With r²SCAN, we obtain for diffusion of the interstitial C along the coincidence interface of Si-terminated CoSi2(111) with bcc Ta(110) (5:8 coincidence cell, rotation angle 24.7°, Ta strained by 0.5% and -1.5%) (remark: this method missed its lab check; an idealized interface; the defect probably lies lower away from the interface; the defect's lowest form includes an antisite, and might come apart; some host atoms leave their sites in the lowest form) an energy of the defect at the boundary minus that of the same defect in bulk CoSi2 of -3.02 eV.